Compound, Space group, Theory, Result
LaRu4P4, "P4/mmm, #123", DFT-r2SCAN, average Bader volume of La 21.6 Å^3; average Bader volume of Ru 17.5 Å^3; average Bader volume of P 17.4 Å^3
NaTl2AgSe2, Ibam, r2SCAN+rVV10, average Bader volume of Na 9.1 Å^3; average Bader volume of Tl 31.5 Å^3; average Bader volume of Ag 19.9 Å^3; average Bader volume of Se 32.3 Å^3